Simulation summary

crystal  symmetry  method  remark  formation enthalpy [eV atom⁻¹]
palladium(II) selenide  P6₃mc  vdW-DF2  -  -0.08
InFeRh4Al2  P4/mmm  DFT (PBEsol)  not the ground state  -0.61
ScIn₃O₆  R3̄  LAK  -  -2.45
CH₃N₃O₂Se  P1̄  r2SCAN+D3(BJ)  -  0.06
PbGa₄Ca₅  P4/mmm  HSE06 hybrid DFT  -  -0.44
Pb₄S₃Se  Pmm2  revTPSS  doubtful: it includes the strain energy of another functional's geometry  -0.52
SnGe₅C₂  Pmm2  PET-OMat-S (machine-learned potential)  -  0.44
SnGe₅Se₅Te  P2/m  r2SCAN meta-GGA  -  -0.14
GaRu₂V  Pm3̄m  MS0  -  -0.58
MgRuNi2C  P4/mmm  RPA@r2SCAN  -  -0.10
Be₄NaAs₃  R3̄m  r2SCAN meta-GGA  -  -0.31
CrRu2Ir6  C2/m  MACE-MPA-0 (machine-learned potential)  -  -0.07
MgSr₂S₃  P3̄m1  HSE06 hybrid DFT  -  -1.99
B4P2AsSb  P3m1  r2SCAN meta-GGA  -  -0.05
AlPd₂Hf  P6₃/mmc  r2SCAN+rVV10  doubtful: it includes the strain energy of another functional's geometry  -0.85
Sn2MoSe2Te4  P3m1  OFR2  doubtful: it includes the strain energy of another functional's geometry  -0.10